DFT results

hydroxylated α-Al2O3(0001), with 15.3 bridging OH per nm², reaction O-H* + O-SiMe2(NMe2)* → (O)2SiMe2* + HNMe2 (later ligand exchange; following O-H* + SiMe2(NMe2)2 → O-SiMe2(NMe2)* + HNMe2; the grafted Si is bonded to one O of the surface), 1.37 nm² cell by rev-vdW-DF2//r2SCAN+rVV10 (remark: r2SCAN+rVV10 missed its lab check on barriers) → activation energy E$_a$ 0.92 eV, ΔE‡_rev (adsorbed products) 0.85 eV
O$_6$Pb$_2$TiZr (#160), Cu interstitial by HSE (remark: a lower state may be missing; this method missed its lab check on levels) → ZPL (e⁻ capture at q = +2) 1.99 eV, relaxation energy E$_{rel}$ (electron capture, initial charge +2) 1.19 eV, average phonon energy for electron capture in charge state +2 60 meV, classical energy barrier to non-radiative electron capture by the defect in charge state +2 0.13 eV, PL peak position for radiative electron capture by the +2 charge state 0.79 eV, PL band width W(300 K) for electron capture by the +2 state 0.69 eV
amorphous In$_2$O$_3$ (a-In$_2$O$_3$), O atom (bonded to 4 In at 2.09 to 2.23 Å), melt-quench model no. 3, without defects by LAK on r2SCAN geometries (remark: such values missed their lab check; a learned potential made the glass) → ¹⁷O quadrupolar coupling constant C_Q -1.59 MHz
a shorted capacitor of wurtzite Al0.67Sc0.33N (0001) between Si-ended NiSi2(111) electrodes, 8 cation planes thick, ordered alloy with zigzag chains of the rarer cation, fluorite-type NiSi2 strained to fit the film, abrupt single-domain model, polarized from bottom to top, with one N moved from the film's outermost layer into the electrode at the top interface, one per 83 Å², neutral cell, planes counted from the interface that the polarization points away from by r2SCAN+rVV10 (remark: not checked against measurements) → electronic density of states D(E$_F$) in cation layer 1 0.0085 per eV per cation, electronic density of states D(E$_F$) in cation layer 2 0.00098 per eV per cation, electronic density of states D(E$_F$) in cation layer 3 0.00014 per eV per cation, electronic density of states D(E$_F$) in cation layer 4 4.8e-05 per eV per cation, electronic density of states D(E$_F$) in cation layer 5 0.00030 per eV per cation, electronic density of states D(E$_F$) in cation layer 6 0.0010 per eV per cation
4H-SiC (P63mc), Se on C's site, in its lowest form at each charge by HSE (remark: not checked against measurements) → P$_{min}$ (q = +1, E$_F$ at VBM), lowest principal value of the elastic dipole tensor P$_{ij}$ (P > 0 for expansion) 16.4 eV, intermediate principal value of the elastic dipole tensor (positive = expansive) for charge state +1, Fermi level at the VBM 21.2 eV, P$_{max}$(q = +1, E$_F$ = E$_{VBM}$), largest eigenvalue of the elastic dipole tensor (positive = expansion) 22.5 eV
the reaction HI* → H* + I* on Si-terminated NiSi2(111) by rev-vdW-DF2 (remark: not checked against measurements) → surface reaction energy ΔE, each adsorbate in its own cell -1.39 eV
amorphous Si$_3$N$_4$, surface groups: 4.3 NH$_2$/nm² + 4.3 NH/nm², reaction N-H* + Ru(EtCp)2 → N-Ru(EtCp)* + EtCpH (Ru(EtCp)2 = bis(ethylcyclopentadienyl)ruthenium) at a full inhibitor layer of dichlorodimethylsilane (bound by SiMe2Cl2 + H* → SiC2H6Cl* + HCl; 2.6 per nm²), at a gas pressure of 10 Pa, in a 1.16 nm² simulation cell by transition-state theory on r2SCAN+rVV10 (remark: not checked against measurements; a higher saddle may lie on the way; an unconfirmed saddle; its edge-sharing tetrahedra may be unusually reactive; one patch of a glass that a learned potential made; the slab has a lower form; with estimated vibrations) → Arrhenius activation energy of the reaction from the adsorbed state at 250 °C 4.08 eV, log₁₀ of the Arrhenius prefactor for the surface reaction starting from the adsorbed state, in s⁻¹, at 250 °C 12.9, log10(k/s⁻¹) from the adsorbed state at 250 °C -26.4, log10 of the reverse rate constant in s⁻¹ at 250 °C 11.1, log10 of the reaction probability at 250 °C -37.9
BCl$_3$/Rh(111) by rev-vdW-DF2 (remark: this method missed its lab check) → adsorption energy (negative values indicate binding) -1.41 eV, formation energy (gas-phase references: HCl, BH$_3$, H$_2$) -3.82 eV
single Ru adatom on Mo(110) with Ni in a quarter of its top layer by GGA-PBEsol (remark: not checked against measurements; the added element's arrangement is assumed) → adatom migration barrier for hopping in the most favorable direction 0.817 eV, activation barrier for atomic exchange between the adatom and the surface layer 0.951 eV
AlMe2Cl adsorbed on GaAs(100)-(2×2), ending in As dimers with one H each, molecularly adsorbed at 0.78 per nm² by r2SCAN+rVV10 (remark: not checked against measurements) → adsorption energy relative to half a free dimethylaluminum chloride molecule, [AlMe2Cl]2 -0.41 eV
Al$_8$Mo$_3$ (#12), Mo on the Al site, Al site, Wyckoff position 4i, nearest neighbor Mo at 2.55 Å, β = 101° by LAK + defect scattering theory (remark: not checked against measurements; only the initial slope, as a whole at.% may add far less; may not be converged with the cell's size) → isotropic average of the dilute-limit defect resistivity per at.% 6000 μΩ cm per at.%
Sc/Ta co-substituted anatase TiO$_2$ with 4 Sc and 4 Ta on the Ti sublattice per 8 f.u., lowest-energy configuration found, relaxed to zero stress, space group P2/c, parent anatase axes with a ≤ b by r2SCAN+rVV10 (remark: this method missed its lab check) → polar soft-mode frequency ω$_{SM}$ along a 282 cm⁻¹, polar soft-mode frequency ω$_{SM}$ along b 282 cm⁻¹, soft-mode wavenumber along c 356 cm⁻¹, soft-mode fraction of the ionic dielectric constant along a 0.21, fraction of the b-axis ionic permittivity due to the soft mode 0.21, relative contribution of the soft mode to the lattice dielectric constant along c 0.12